DFT results

[LDA (VWN)] In3 La1 Sc2(101) surface (space group #123), 10.3 Å film: density of states within about 0.2 eV of the Fermi level = 0.964 states/eV per atom
[hybrid DFT (HSE06)] Rh8 W1 (space group #139): density of states within about 0.2 eV of the Fermi level = 0.631 states/eV per atom
[HSEsol] Ir1 Si1 Y1(010) surface (space group #62), 8.4 Å film: density of states within about 0.2 eV of the Fermi level = 0.402 states/eV per atom
[BEEF-vdW] Ba2PtSi (space group R3m), (11-20) surface, 8.6 Å film: density of states within about 0.2 eV of the Fermi level = 1.044 states/eV per atom
[DFT (PBEsol)] Ir1 Rh3(100) surface (space group #139), 7.6 Å film: density of states within about 0.2 eV of the Fermi level = 1.812 states/eV per atom
[DFT (r2SCAN)] Nb1 Ti3(010) surface (space group #38), 7.9 Å film: density of states within about 0.2 eV of the Fermi level = 1.238 states/eV per atom
[DFT (r2SCAN)] Hf3 Si2(100) surface (space group #127), 14.0 Å film: density of states within about 0.2 eV of the Fermi level = 0.714 states/eV per atom
[v2-sregTM] Ag1 Al1 Co2 (space group #156): density of states within about 0.2 eV of the Fermi level = 0.640 states/eV per atom, mean Fermi velocity = 3.438 10⁵ m/s, spin polarisation near the Fermi level = -45.45 %, largest spin moment on one atom = 1.895 μB
[HISS] Ca4 In2 O1(001) surface (space group #141), 20.5 Å film: density of states within about 0.2 eV of the Fermi level = 0.471 states/eV per atom
[optB88-vdW] N1 Nb3 Si1(110) surface (space group #63), 6.3 Å film: density of states within about 0.2 eV of the Fermi level = 0.735 states/eV per atom
[optB88-vdW] Mo2 Nb1 W3(001) surface (space group #74), 9.0 Å film: density of states within about 0.2 eV of the Fermi level = 0.716 states/eV per atom
[BEEF-vdW] Ni6 Se1 Sn1 Te1(100) surface (space group #107), 7.4 Å film: density of states within about 0.2 eV of the Fermi level = 0.836 states/eV per atom
[DFT-LDA] Co2 Sc1 Ti1(110) surface (space group #123), 4.2 Å film: density of states within about 0.2 eV of the Fermi level = 1.069 states/eV per atom, largest spin moment on one atom = 0.000 μB
[DFT (PBEsol)] Au8 In1 Sn2(001) surface (space group #12), 6.4 Å film: density of states within about 0.2 eV of the Fermi level = 0.383 states/eV per atom
[r²SCAN+SOC] P3 Y2 Zr1(100) surface (space group #139), 9.7 Å film: density of states within about 0.2 eV of the Fermi level = 0.252 states/eV per atom
[r²SCAN+rVV10] rock-salt tantalum(IV) carbide (space group #225): density of states within about 0.2 eV of the Fermi level = 0.296 states/eV per atom, mean Fermi velocity = 10.18 10⁵ m/s